According to r2SCAN meta-GGA, Ru substituting for Ni at the Σ9 (221)[1-10] symmetric tilt grain boundary in CsCl-type NiAl (substituting for Ni 2.7 Å from the boundary plane, one solute atom per 0.74 nm²) (remark: not checked against measurements) has a solute binding energy relative to a substitutional site in bulk NiAl, negative if bound of 0.34 eV.